Simulation summary

amorphous InGaZnO4 of low density (5.53 g/cm³), O atom (neighbours Ga at 1.89 Å (which has 5 O), Zn at 1.93 Å (4 O), Zn at 1.95 Å (4 O), Zn at 2.20 Å (5 O)), defect-free, quenched sample 3, 1 eV broadening, energy scale calibrated to ZnO's measured peak
functional: r²SCAN with a full core hole
remark: not checked against measurements; a learned potential made the glass
peak cross-section of the O K-edge absorption (1st of 4 peaks): 1.62 Mb
peak cross-section of the O K-edge absorption (2nd of 4 peaks): 0.64 Mb
peak cross-section of the O K-edge absorption (3rd of 4 peaks): 0.57 Mb
peak cross-section of the O K-edge absorption (4th of 4 peaks): 0.43 Mb

amorphous 10:1:1 indium-gallium-zinc oxide, O atom (neighbours Ga at 1.89 Å (which has 5 O), In at 2.16 Å (6 O), In at 2.26 Å (6 O), In at 2.33 Å (6 O)), defect-free, melt-quenched sample 3, broadened by 1 eV, energy scale aligned to the experimental peak of ZnO
functional: r²SCAN with half a core hole
remark: not checked against measurements; a learned potential made the glass
peak cross-section of the O K-edge absorption (1st of 4 peaks): 0.92 Mb
peak cross-section of the O K-edge absorption (2nd of 4 peaks): 1.01 Mb
peak cross-section of the O K-edge absorption (3rd of 4 peaks): 0.74 Mb
peak cross-section of the O K-edge absorption (4th of 4 peaks): 0.48 Mb

amorphous 4:2:3 indium-gallium-zinc oxide, O atom (neighbours Ga at 1.83 Å (which has 4 O), In at 2.19 Å (6 O), In at 2.24 Å (6 O), Zn at 2.33 Å (5 O)), defect-free, melt-quenched sample 3, broadened by 1 eV, energy scale aligned to the experimental peak of ZnO
functional: LAK with a full core hole on r²SCAN geometries
remark: not checked against measurements; a learned potential made the glass
peak cross-section of the O K-edge absorption (1st of 2 peaks): 1.19 Mb
peak cross-section of the O K-edge absorption (2nd of 2 peaks): 0.84 Mb

amorphous 4:1:1 indium-gallium-zinc oxide, O atom (neighbours Zn at 2.05 Å (which has 4 O), Ga at 2.05 Å (5 O), In at 2.17 Å (5 O), In at 2.23 Å (5 O)), defect-free, melt-quenched sample 4, broadened by 1 eV, energy scale aligned to the experimental peak of ZnO
functional: LAK with a full core hole on r²SCAN geometries
remark: not checked against measurements; a learned potential made the glass
peak cross-section of the O K-edge absorption (1st of 3 peaks): 0.97 Mb
peak cross-section of the O K-edge absorption (2nd of 3 peaks): 0.70 Mb
peak cross-section of the O K-edge absorption (3rd of 3 peaks): 0.56 Mb

a-InGaO (In:Ga = 1:1), O atom (neighbours Ga at 2.02 Å (which has 5 O), In at 2.17 Å (5 O), In at 2.19 Å (6 O), Ga at 2.27 Å (4 O); 2.37 Å from the defect) at an O vacancy (charge 0; the missing O was bonded to 3 In and 1 Ga; nearest metals Ga at 1.8 Å, In at 1.8 Å, In at 2.2 Å, In at 2.5 Å and Ga at 3.3 Å), spectral broadening 1 eV, measured ZnO peak used as the energy calibration standard
functional: LAK with a full core hole on r²SCAN geometries
remark: not checked against measurements; a learned potential made the glass
peak cross-section of the O K-edge absorption (1st of 3 peaks): 0.54 Mb
peak cross-section of the O K-edge absorption (2nd of 3 peaks): 0.88 Mb
peak cross-section of the O K-edge absorption (3rd of 3 peaks): 0.68 Mb

a-InZnO (In:Zn = 1:3), O atom (neighbours Zn at 1.98 Å (which has 4 O), Zn at 2.09 Å (4 O), In at 2.13 Å (5 O), In at 2.14 Å (5 O)), defect-free, quenched sample 3, rearranged to a lower-energy structure, broadened by 1 eV, energy axis aligned to the experimental ZnO peak
functional: r²SCAN with a full core hole
remark: not checked against measurements; a learned potential made the glass
peak cross-section of the O K-edge absorption (1st of 3 peaks): 0.74 Mb
peak cross-section of the O K-edge absorption (2nd of 3 peaks): 0.92 Mb
peak cross-section of the O K-edge absorption (3rd of 3 peaks): 0.99 Mb

amorphous In2O3 (a-In2O3), O atom (neighbours In at 2.08 Å (which has 5 O), In at 2.15 Å (5 O), In at 2.22 Å (5 O)), defect-free, melt-quenched sample 3, broadened by 1 eV, energy scale aligned to the experimental peak of ZnO
functional: r²SCAN with half a core hole
remark: not checked against measurements; a learned potential made the glass
peak cross-section of the O K-edge absorption (1st of 3 peaks): 1.16 Mb
peak cross-section of the O K-edge absorption (2nd of 3 peaks): 0.88 Mb
peak cross-section of the O K-edge absorption (3rd of 3 peaks): 0.48 Mb

amorphous 5:1:3 indium-gallium-zinc oxide, O atom (neighbours Ga at 1.82 Å (which has 4 O), In at 2.18 Å (6 O), In at 2.21 Å (6 O); 2.76 Å from the defect) at an O vacancy (charge 0; the missing O was bonded to 2 In and 1 Zn; nearest metals In at 1.4 Å, In at 2.1 Å, Zn at 2.2 Å, In at 3.2 Å and Zn at 3.3 Å), spectral broadening 1 eV, measured ZnO peak used as the energy calibration standard
functional: LAK with a full core hole on r²SCAN geometries
remark: not checked against measurements; a learned potential made the glass
peak cross-section of the O K-edge absorption (1st of 2 peaks): 1.42 Mb
peak cross-section of the O K-edge absorption (2nd of 2 peaks): 0.62 Mb

amorphous 3:1:1 indium-gallium-zinc oxide, O atom (neighbours Ga at 1.95 Å (which has 5 O), Zn at 2.00 Å (4 O), In at 2.10 Å (5 O), In at 2.35 Å (6 O)), defect-free, melt-quenched sample 2, broadened by 1 eV, energy scale aligned to the experimental peak of ZnO
functional: r²SCAN with half a core hole
remark: not checked against measurements; a learned potential made the glass
peak cross-section of the O K-edge absorption (1st of 2 peaks): 1.39 Mb
peak cross-section of the O K-edge absorption (2nd of 2 peaks): 0.91 Mb

amorphous 1:3:6 indium-gallium-zinc oxide, O atom (neighbours Ga at 1.80 Å (which has 4 O), Ga at 1.85 Å (4 O), Zn at 2.06 Å (4 O); 3.22 Å from the defect) at an O vacancy (charge +2; the missing O was bonded to 2 Ga and 1 Zn; nearest metals Ga at 1.8 Å, Zn at 2.0 Å, Ga at 2.7 Å, Zn at 3.0 Å and Zn at 3.5 Å), spectral broadening 1 eV, measured ZnO peak used as the energy calibration standard
functional: r²SCAN with a full core hole
remark: not checked against measurements; a learned potential made the glass; includes a lasting rearrangement of the glass
peak cross-section of the O K-edge absorption (1st of 2 peaks): 1.05 Mb
peak cross-section of the O K-edge absorption (2nd of 2 peaks): 1.06 Mb

amorphous In-Ga-Zn oxide (In:Ga:Zn = 1:1:2), O atom (neighbours Zn at 1.89 Å (which has 4 O), Zn at 1.93 Å (4 O), Zn at 2.04 Å (4 O), Zn at 2.40 Å (5 O)), defect-free, quenched sample 2, 1 eV broadening, energy scale calibrated to ZnO's measured peak
functional: LAK with a full core hole on r²SCAN geometries
remark: not checked against measurements; a learned potential made the glass
peak cross-section of the O K-edge absorption (1st of 3 peaks): 1.14 Mb
peak cross-section of the O K-edge absorption (2nd of 3 peaks): 0.48 Mb
peak cross-section of the O K-edge absorption (3rd of 3 peaks): 0.42 Mb

amorphous 1:3:2 indium-gallium-zinc oxide, O atom (neighbours Ga at 1.81 Å (which has 4 O), In at 2.11 Å (5 O), In at 2.34 Å (5 O); 2.06 Å from the defect) at an O vacancy (charge +2; the missing O was bonded to 1 In, 1 Ga and 1 Zn; nearest metals Zn at 1.7 Å, Ga at 2.0 Å, In at 2.3 Å, Ga at 2.6 Å and Ga at 2.8 Å), spectral broadening 1 eV, measured ZnO peak used as the energy calibration standard
functional: LAK with a full core hole on r²SCAN geometries
remark: not checked against measurements; a learned potential made the glass
peak cross-section of the O K-edge absorption (1st of 3 peaks): 1.07 Mb
peak cross-section of the O K-edge absorption (2nd of 3 peaks): 0.76 Mb
peak cross-section of the O K-edge absorption (3rd of 3 peaks): 0.37 Mb

amorphous 5:1:6 indium-gallium-zinc oxide, O atom (neighbours Zn at 1.94 Å (which has 4 O), Zn at 2.01 Å (5 O), Zn at 2.04 Å (4 O), In at 2.05 Å (4 O)), defect-free, melt-quenched sample 4, broadened by 1 eV, energy scale aligned to the experimental peak of ZnO
functional: r²SCAN with half a core hole
remark: not checked against measurements; a learned potential made the glass
peak cross-section of the O K-edge absorption (1st of 2 peaks): 1.21 Mb
peak cross-section of the O K-edge absorption (2nd of 2 peaks): 0.45 Mb

a-InGaO (In:Ga = 3:1), O atom (neighbours Ga at 2.01 Å (which has 5 O), In at 2.18 Å (6 O), In at 2.18 Å (5 O), In at 2.19 Å (6 O); 3.07 Å from the defect) at an O vacancy (charge +2; the missing O was bonded to 3 In and 1 Ga; nearest metals Ga at 1.9 Å, In at 2.3 Å, In at 2.5 Å, In at 2.5 Å and In at 3.4 Å), spectral broadening 1 eV, measured ZnO peak used as the energy calibration standard
functional: r²SCAN with a full core hole
remark: not checked against measurements; a learned potential made the glass; includes a lasting rearrangement of the glass
peak cross-section of the O K-edge absorption (1st of 3 peaks): 1.27 Mb
peak cross-section of the O K-edge absorption (2nd of 3 peaks): 0.55 Mb
peak cross-section of the O K-edge absorption (3rd of 3 peaks): 0.87 Mb

amorphous In-Ga-Zn oxide (In:Ga:Zn = 1:1:4), O atom (of a hydroxyl; neighbours Ga at 1.94 Å (which has 5 O), Zn at 2.03 Å (4 O); H at 0.968 Å; 0.97 Å from the defect) at interstitial H (charge +1; as a hydroxyl; nearest metals Ga at 2.5 Å, Zn at 2.5 Å, Zn at 2.6 Å, Zn at 2.7 Å and In at 2.8 Å), 1 eV broadening, energy scale calibrated to ZnO's measured peak
functional: LAK with a full core hole on r²SCAN geometries
remark: not checked against measurements; a learned potential made the glass
peak cross-section of the O K-edge absorption (1st of 5 peaks): 0.91 Mb
peak cross-section of the O K-edge absorption (2nd of 5 peaks): 0.97 Mb
peak cross-section of the O K-edge absorption (3rd of 5 peaks): 1.14 Mb
peak cross-section of the O K-edge absorption (4th of 5 peaks): 0.68 Mb
peak cross-section of the O K-edge absorption (5th of 5 peaks): 0.57 Mb

amorphous Ga2O3, O atom (neighbours Ga at 1.87 Å (which has 4 O), Ga at 1.91 Å (4 O), Ga at 1.93 Å (5 O); 2.3 Å from the defect) at an O vacancy (charge +2; the missing O was bonded to 3 Ga; nearest metals Ga at 2.0 Å, Ga at 2.1 Å, Ga at 2.7 Å, Ga at 3.0 Å and Ga at 3.0 Å), 1 eV broadening, energy scale calibrated to ZnO's measured peak
functional: r²SCAN with a full core hole
remark: not checked against measurements; a learned potential made the glass
peak cross-section of the O K-edge absorption (1st of 2 peaks): 1.61 Mb
peak cross-section of the O K-edge absorption (2nd of 2 peaks): 1.00 Mb

amorphous 1:2:1 indium-gallium-zinc oxide, O atom (neighbours Ga at 1.85 Å (which has 4 O), Ga at 1.89 Å (4 O), Ga at 1.91 Å (5 O)), defect-free, melt-quenched sample 1, broadened by 1 eV, energy scale aligned to the experimental peak of ZnO
functional: r²SCAN with a full core hole
remark: not checked against measurements; a learned potential made the glass
peak cross-section of the O K-edge absorption (1st of 2 peaks): 1.05 Mb
peak cross-section of the O K-edge absorption (2nd of 2 peaks): 1.29 Mb

amorphous 2:1:1 indium-gallium-zinc oxide, O atom (neighbours Ga at 1.82 Å (which has 4 O), Zn at 1.88 Å (4 O), Zn at 2.01 Å (4 O), Ga at 2.22 Å (5 O); 3.53 Å from the defect) at an O vacancy (charge +2; the missing O was bonded to 2 In and 2 Zn; nearest metals Zn at 1.8 Å, Zn at 2.1 Å, In at 2.3 Å, In at 2.7 Å and Ga at 3.3 Å), spectral broadening 1 eV, measured ZnO peak used as the energy calibration standard
functional: LAK with a full core hole on r²SCAN geometries
remark: not checked against measurements; a learned potential made the glass; includes a lasting rearrangement of the glass
peak cross-section of the O K-edge absorption (1st of 2 peaks): 0.98 Mb
peak cross-section of the O K-edge absorption (2nd of 2 peaks): 0.40 Mb

amorphous 2:1:2 indium-gallium-zinc oxide, O atom (neighbours Zn at 1.89 Å (which has 4 O), Zn at 2.00 Å (4 O), In at 2.06 Å (6 O), Zn at 2.22 Å (5 O)), defect-free, quenched sample 4, rearranged to a lower-energy structure, broadened by 1 eV, energy axis aligned to the experimental ZnO peak
functional: r²SCAN with a full core hole
remark: not checked against measurements; a learned potential made the glass
peak cross-section of the O K-edge absorption (1st of 2 peaks): 0.88 Mb
peak cross-section of the O K-edge absorption (2nd of 2 peaks): 0.61 Mb